DFT results

1. Mo2Mn3Si(21-30) slab [P63/mmc]: r²SCAN+rVV10 surface energy γ 2.6 J m⁻²
2. CoBrF(010) slab [Pmn21]: r²SCAN+rVV10 surface energy γ 0.1 J m⁻²
3. Lu2MnO3(CN2) [P-6m2], (10-11) facet: r²SCAN+rVV10 (remark: may be polar) surface energy γ 1.3 J m⁻²
4. keutschite (AgCu2AsS4), (112) facet: r2SCAN meta-GGA (remark: may be polar) surface energy γ 0.4 J m⁻²
5. MgZnSe2 [Pna21], (210) surface: r2SCAN meta-GGA surface energy γ 0.4 J m⁻²
6. LaCoNi4(221) slab [Cmmm]: r2SCAN meta-GGA surface energy γ 1.8 J m⁻²
7. Ni2GaAs(111) slab [Pmn21], non-spin-polarized: r2SCAN meta-GGA surface energy γ 1.3 J m⁻²
8. Fr3KPt2BiSb3 [Pmn21], (021) surface: r²SCAN+rVV10 (remark: may be polar) surface energy γ 0.3 J m⁻²